We ran r2SCAN meta-GGA on a Ge dangling bond (backed by two Si and one Ge) with added NH2 near the interface of SiO2 on relaxed Si0.5Ge0.5(001) (0.9 Å into the Si0.5Ge0.5 from interface 1) (remark: one site in one model; one charge is only metastable; a lower structure may be missing; the passivant also bonds to other atoms; its rebonding leaves an atom further out short of a bond; the same calculation in HSE06 missed its lab check) and found that its transition level above valence band of Si0.5Ge0.5 (+2/+1) is -0.27 eV and its transition level above valence band of Si0.5Ge0.5 (+1/0) is -0.26 eV. We ran r2SCAN meta-GGA on interstitial hydrogen near the interface of a HfO2/SiO2 stack on Si0.5Ge0.5(001) strained to the Si lattice (0.6 Å into the amorphous SiO2 from interface 1, the upper (001) face of Si0.5Ge0.5 against SiO2, bonded to 1 Ge + 1 Si at charge +1, bonded to 1 Si at charge -1) (remark: one site in one model; its rebonding leaves an atom further out short of a bond; its depth differs with its charge; the same calculation in HSE06 missed its lab check) and found that its transition level above valence band of Si0.5Ge0.5 (+1/0) is 0.01 eV. When a Si vacancy with added H near the interface of pseudomorphic Si0.5Ge0.5 on Si(001) (3.4 Å into the Si from interface 1) is calculated with HSE06 hybrid DFT (remark: one site in one model; one charge is only metastable; this method missed its lab check), the transition level above valence band of Si0.5Ge0.5 (+1/0) is -0.26 eV and the transition level above valence band of Si0.5Ge0.5 (-1/-2) is 0.74 eV.